Calculated properties

formula & symmetry & case & functional & remark & result \\
\hline
CoMoNi2 & I4/mmm, tetragonal & neutral point defect V_Co, 36-atom cell, from the pure elements & PBEsol & - & E_form 1.47 eV \\
NbNiSn & F-43m, cubic & (110) surface plane, 6.3 Å film & PBEsol & - & specific surface energy 1.67 J/m2 \\
ordered SnTe0.25S1.75 & P3m1, trigonal & - & LDA & doubtful: it relaxed to a cell whose proportions differ from the given one's by over 8% & mean atomic volume 22.8 Å3/atom \\
Pt2SSeSnTe4 & Cm, monoclinic & - & AM05 & - & D(E) averaged from about 0.4 eV below to about 0.4 eV above E_F 0.335 states/eV per atom \\
Cu4HfZn4 & I4/mmm, tetragonal & (100) surface plane, 16.8 Å film & r2SCAN & - & electron work function 4.68 eV \\
Ir3Si & I4/mcm, tetragonal & - & r2SCAN+SOC & - & D(E) averaged from about 0.4 eV below to about 0.4 eV above E_F 0.550 states/eV per atom \\
1T-niobium disulfide & P-3m1, trigonal & point defect Mg_Nb, 25% Mg & r2SCAN+D3(BJ) & - & lattice constant a 3.473 angstrom; c lattice constant 5.733 angstrom; mean distance between the dopant and its 6 nearest neighbours 2.521 angstrom; ΔV_atom/V_atom 3.653 % \\
ordered BeS0.5Se0.5 & P-4m2, tetragonal & point defect P_S, 1 in 16 & r2SCAN+D4 & - & energy of substitution 3.24 eV \\
Sr2FeAs2O6 & C2/m & neutral O vacancy (3-fold site), 33-atom cell & PBEsol & - & max. displacement of host atoms 0.717 angstrom \\
ordered MoS0.5SeTe0.5 & C2/m, monoclinic & nanosheet, 2 layers & LDA & - & E_vac − E_VBM 5.95 eV \\
PdSbZr & Pnma, orthorhombic & neutral point defect Zr_Pd, 24-atom cell & r2SCAN & - & D(E) averaged from about 0.4 eV below to about 0.4 eV above E_F 0.538 states/eV per atom \\
AgFe5NiPt3 & Pmm2, orthorhombic & - & PBEsol+DMFT & - & computed E_gap 0.00 eV \\
tetragonal SFRO & - & - & r2SCAN & doubtful & mean atomic volume 12.2 Å3/atom \\
Mg2O8Si3 & C2/m, monoclinic & - & PBEsol & - & lowest ω_opt(Γ) (< 0 if imaginary) 260.2 cm^-1 \\
AuY2Zn7 & P-4m2, tetragonal & neutral point defect V_Zn (site 4 of 5), 30-atom cell, from the pure elements & r2SCAN & - & E_form 1.19 eV \\
LuScB2O6 & R-3 & - & HSE06+BSE & doubtful & binding energy of the lowest zero-momentum exciton 0.976 eV; photon energy of the first optically allowed exciton resonance 5.634 eV; BSE refractive index at 589 nm 1.916 \\
ordered SrSnSe0.5S1.5 & Cm, monoclinic & - & AM05 & doubtful: it includes the strain energy of another functional's geometry & formation enthalpy -1.37 eV/atom \\
Pt3Rh5 & P4/mmm, tetragonal & - & PBEsol & - & compression modulus 293 GPa \\
Ag2HgS3SnTe & Cm, monoclinic & - & PBEsol & - & formation enthalpy -0.19 eV/atom \\
Y4FeZn3 & P4/mmm & Ga substituting for Zn (14-fold site), 1 in 12 & r2SCAN & - & energy of substitution -1.02 eV \\
Au2MgMn & Fm-3m, cubic & (110) surface plane, 9.0 Å film & PBEsol & - & electron work function 4.24 eV \\
bismuth tantalate & Cm, monoclinic & (010) surface plane, 5.9 Å film & WC & - & E_vac − E_CBM 2.42 eV \\
Ba6IrPt & R-3, rhombohedral & (11-20) surface plane, 11.4 Å film & optB88-vdW & - & D(E) averaged from about 0.2 eV below to about 0.2 eV above E_F 0.906 states/eV per atom \\
Al2C4Ta5Zr & P-3m1, trigonal & - & HISS & - & D(E) averaged from about 0.4 eV below to about 0.4 eV above E_F 0.190 states/eV per atom \\
LaNiP & P63/mmc & Pd substituting for Ni, 1 in 12 & r2SCAN & - & energy of substitution -0.43 eV \\
K2NaNbSe4 & I-42m, tetragonal & (100) surface plane, 12.0 Å film & PBEsol & - & computed direct band gap 1.609 eV \\
Pd2Au3CuSn6 & C2/m & (110) surface, 4.1 Å film & r2SCAN & - & specific surface energy 0.71 J/m2 \\
CoSc2Si2 & C2/m, monoclinic & neutral point defect V_Sc (10-fold site), 30-atom cell, from the pure elements & GAM & doubtful: it includes the strain energy of another functional's geometry & E_form 4.59 eV \\
6H-BaFeO3 & P6_3/mmc, hexagonal & point defect La_Ba (site 2 of 2), 1 in 6 & HSE06 & - & D(E) averaged from about 0.4 eV below to about 0.4 eV above E_F 0.104 states/eV per atom; electron spin polarization in an energy window around E_F 53.39 %; net spin magnetic moment per cell 21 μ_B; largest atomic spin magnetic moment 4.057 μ_B \\
AgCu3Ru2 & Amm2, orthorhombic & - & SevenNet-0 (machine-learned potential) & without LO-TO splitting & highest Γ-point phonon frequency 226 cm^-1 \\
ordered HfTa2.5Nb0.5C4 & R3m, rhombohedral & point defect Zr_Hf (site 2 of 2), 16.7% Zr & PBEsol & - & D(E) averaged from about 0.4 eV below to about 0.4 eV above E_F 0.289 states/eV per atom \\
Ti2TaMoPt4Al8 & Fmm2 & - & MACE-MPA-0 (machine-learned potential) & - & formation enthalpy -0.51 eV/atom \\